r2SCAN+rVV10 predicts that HgNiSe₂ (P6₃/m) has a volume of 25.1 Å³ per atom.
r2SCAN+rVV10 predicts that GeTe₂ (I-42d) has a density of 5.36 g/cm³ and a cohesive energy of 3.04 eV/atom.